First-principles data

[r²SCAN on r²SCAN+rVV10 geometries] amorphous SiO₂ with 4.1 OH groups/nm², reacted SiMe3(NEt2) (turned into C7H20NSi (with H from the slab, with no bond to the surface)), at a coverage of 0.69/nm² (remark: one small patch, and a learned potential made the glass; the surface is metastable, as it has a lower form; other products may be lower): vacuum level (VL) shift due to the adsorbate, referenced to the adsorbate-free surface = -1.08 eV